DFT (PBEsol) gives L12 VPd3 (+1.6% biaxial strain in the (111) plane) (remark: not the ground state) a total magnetic moment per atom of 0.30 μB per atom.
DFT (PBEsol) gives As4 Ca3 Cu2 Sn2 [P-3m1, no. 164] a near-Fermi-level density of states (DOS, window half-width ≈ 0.4 eV) of 0.158 states/eV per atom, a Hill shear modulus of 30.50 GPa, a Young's modulus (Voigt–Reuss–Hill average) of 76.34 GPa, a C11 of 121.2 GPa, a C12 of 41.20 GPa and a C13 of 23.23 GPa.
HSE06 hybrid DFT predicts that Cu1 Ga2 Li1 S2 Se2 [C2, no. 5] (-2.4% biaxial strain in the (010) plane) (remark: without LO-TO splitting) has a highest optical phonon frequency at Γ of 414 cm⁻¹.
DFT-LDA predicts that C1 Nb2 Pb1 [P6_3/mmc, no. 194] has a near-Fermi-level density of states (DOS, window half-width ≈ 0.2 eV) of 0.456 states/eV per atom.
optB88-vdW predicts that B1 Ir1 [P6_3/mmc, no. 194] has a near-Fermi-level density of states (DOS, window half-width ≈ 0.2 eV) of 0.147 states/eV per atom.
DFT (PBEsol) gives Ge3 Ru1 Si1 W1 [Cm, no. 8] a B_0 of 184 GPa.
rVV10 gives ScAs3Te6 [R3m] a m_e* of 0.11 m_0.
LDA (VWN) gives Se6 Sn1 Ti1 Zr1 [P3m1, no. 156] (+1.5% uniaxial strain along [0001]) a calculated bandgap of 0.00 eV.